First-principles data

HgI3 (C2)
functional: GGA-PBEsol
volumetric mass density: 5.723 g/cm3
mean nearest-neighbour distance: 2.822 Å
lattice parameter along the a axis: 12.80 Å
length of lattice vector b: 6.683 Å
lattice angle β of the conventional cell: 120.9 °
I-site bond length averaged over the 2 nearest neighbours: 2.845 Å

Ti3Te4S2 (P1)
functional: rVV10
volumetric mass density: 5.138 g/cm3
mean nearest-neighbour distance: 2.599 Å
lattice parameter along the a axis: 6.301 Å
length of lattice vector b: 6.319 Å
length of lattice vector c: 6.845 Å
mean separation ⟨d⟩ between tellurium and its 3 closest neighbors: 2.836 Å

Au8TiZrSc2 (I4/mmm)
functional: r²SCAN
volumetric mass density: 13.81 g/cm3
mean nearest-neighbour distance: 2.873 Å
lattice parameter along the a axis: 4.985 Å
length of lattice vector c: 17.46 Å
Au-site bond length averaged over the 10 nearest neighbours: 2.893 Å

PbMg4SiO8 (P3m1)
functional: r²SCAN
volumetric mass density: 4.740 g/cm3
mean nearest-neighbour distance: 1.888 Å
lattice parameter along the a axis: 6.053 Å
length of lattice vector c: 5.084 Å
Pb-site bond length averaged over the 4 nearest neighbours: 2.048 Å

KSnAlF6 (P1)
functional: GGA-PBEsol
volumetric mass density: 3.753 g/cm3
mean nearest-neighbour distance: 1.955 Å
length of lattice vector b: 5.465 Å
length of lattice vector c: 5.511 Å
K-site bond length averaged over the 9 nearest neighbours: 2.843 Å

TaNb2Pd3 (P4/mmm)
functional: GGA-PBEsol
volumetric mass density: 12.04 g/cm3
mean nearest-neighbour distance: 2.784 Å
lattice parameter along the a axis: 2.784 Å
length of lattice vector c: 12.20 Å
Pd-site bond length averaged over the 12 nearest neighbours: 2.815 Å

Mg3GeN3 (R-3)
functional: r²SCAN
volumetric mass density: 3.353 g/cm3
mean nearest-neighbour distance: 1.962 Å
lattice parameter along the a axis: 8.526 Å
length of lattice vector c: 8.852 Å
Mg-site bond length averaged over the 4 nearest neighbours: 2.143 Å

AuAg3Se2 (R32)
functional: r²SCAN
volumetric mass density: 7.304 g/cm3
mean nearest-neighbour distance: 2.485 Å
lattice parameter along the a axis: 7.846 Å
length of lattice vector c: 8.680 Å
Se-site bond length averaged over the 4 nearest neighbours: 2.518 Å
measured: AuAg3Se2 (fischesserite, I4132): density = 9.05 g/cm³ (calculated from X-ray cell)

Mg2SnK2Te4 (C2/m)
functional: r²SCAN
volumetric mass density: 3.980 g/cm3
mean nearest-neighbour distance: 2.996 Å
lattice parameter along the a axis: 17.05 Å
length of lattice vector b: 4.586 Å
length of lattice vector c: 8.574 Å
lattice angle β of the conventional cell: 109.8 °

TiCu2Si (F-43m)
functional: r²SCAN
volumetric mass density: 6.513 g/cm3
mean nearest-neighbour distance: 2.562 Å
lattice parameter along the a axis: 5.916 Å
Si-site bond length averaged over the 8 nearest neighbours: 2.562 Å

WBaS4 (I4_1/a)
functional: HSE
volumetric mass density: 4.288 g/cm3
mean nearest-neighbour distance: 2.363 Å
lattice parameter along the a axis: 6.504 Å
length of lattice vector c: 16.45 Å
Ba-site bond length averaged over the 8 nearest neighbours: 3.306 Å

ScLa2Y (I-4m2)
functional: r²SCAN
volumetric mass density: 5.188 g/cm3
mean nearest-neighbour distance: 3.587 Å
lattice parameter along the a axis: 5.073 Å
length of lattice vector c: 10.24 Å
Sc-site bond length averaged over the 12 nearest neighbours: 3.598 Å

CdGa3 (P4/mmm)
functional: r²SCAN
volumetric mass density: 6.974 g/cm3
lattice parameter along the a axis: 4.255 Å
length of lattice vector c: 4.229 Å
Cd-site bond length averaged over the 12 nearest neighbours: 3.003 Å

AuLi2H5 (I4mm)
functional: HSE
volumetric mass density: 4.680 g/cm3
mean nearest-neighbour distance: 1.802 Å
lattice parameter along the a axis: 4.636 Å
length of lattice vector c: 7.128 Å
Li-site bond length averaged over the 10 nearest neighbours: 2.407 Å

ordered AlSb0.5As0.5 (P-4m2), periodic 3/3 multilayer
functional: r²SCAN
volumetric mass density: 3.998 g/cm3
mean nearest-neighbour distance: 2.557 Å
lattice parameter along the a axis: 4.197 Å
length of lattice vector c: 17.73 Å
mean separation ⟨d⟩ between arsenic and its 4 closest neighbors: 2.500 Å
mean separation ⟨d⟩ between antimony and its 4 closest neighbors: 2.637 Å

NbTe2Cl2 (C2/m)
functional: r2SCAN+D3(BJ)
volumetric mass density: 5.012 g/cm3
mean nearest-neighbour distance: 2.627 Å
lattice parameter along the a axis: 6.483 Å
length of lattice vector b: 11.97 Å
length of lattice vector c: 7.810 Å
lattice angle β of the conventional cell: 113.6 °

In2PN (P-4m2)
functional: r²SCAN
volumetric mass density: 5.631 g/cm3
mean nearest-neighbour distance: 2.304 Å
mean separation ⟨d⟩ between phosphorus and its 4 closest neighbors: 2.495 Å
mean separation ⟨d⟩ between nitrogen and its 4 closest neighbors: 2.240 Å

Al6HfY (P-6m2)
functional: r²SCAN
volumetric mass density: 4.944 g/cm3
mean nearest-neighbour distance: 2.793 Å
lattice parameter along the a axis: 6.041 Å
length of lattice vector c: 4.562 Å
Hf-site bond length averaged over the 12 nearest neighbours: 2.990 Å

ruthenium monosilicide (P4/nmm)
functional: GGA-PBEsol
volumetric mass density: 8.233 g/cm3
mean nearest-neighbour distance: 2.394 Å
lattice parameter along the a axis: 3.077 Å
length of lattice vector c: 5.503 Å
Ru-site bond length averaged over the 6 nearest neighbours: 2.504 Å
measured: RuSi (cubic, T^4, P213): density = 8.3 g/cm³

PbSnAs2 (I-42d)
functional: GGA-PBEsol
volumetric mass density: 6.991 g/cm3
mean nearest-neighbour distance: 2.700 Å
lattice parameter along the a axis: 7.235 Å
length of lattice vector c: 8.636 Å
Pb-site bond length averaged over the 4 nearest neighbours: 2.949 Å

cuprite copper(I) oxide, uniaxial strain ε = +3% along [110]
functional: r²SCAN
volumetric mass density: 6.205 g/cm3
mean nearest-neighbour distance: 1.840 Å
smallest first-neighbour distance of copper: 1.838 Å
longest Cu–neighbour distance in the first coordination sphere: 1.843 Å
mean lateral strain ε_lat: -1.435 %
measured: unstrained Cu2O (Pn-3m): density = 6.14 g/cm³ (298 K)

AgPd3AuSn (P1)
functional: r²SCAN
volumetric mass density: 12.40 g/cm3
mean nearest-neighbour distance: 2.799 Å
lattice parameter along the a axis: 4.872 Å
length of lattice vector b: 4.903 Å
length of lattice vector c: 5.400 Å
mean separation ⟨d⟩ between silver and its 12 closest neighbors: 2.867 Å

Al8P3As4Sb (Pm)
functional: HSE
volumetric mass density: 3.337 g/cm3
mean nearest-neighbour distance: 2.416 Å
lattice parameter along the a axis: 6.939 Å
length of lattice vector b: 4.003 Å
length of lattice vector c: 13.28 Å
lattice angle β of the conventional cell: 100.0 °

akimotoite (magnesium metasilicate) (R-3)
functional: GGA-PBEsol
volumetric mass density: 3.773 g/cm3
mean nearest-neighbour distance: 1.818 Å
lattice parameter along the a axis: 4.748 Å
length of lattice vector c: 13.58 Å
mean separation ⟨d⟩ between silicon and its 6 closest neighbors: 1.803 Å
measured: density = 3.81 g/cm³ (ilmenite), a = 4.736, c = 13.55 Å (akimotoite (ilmenite type), 298 K)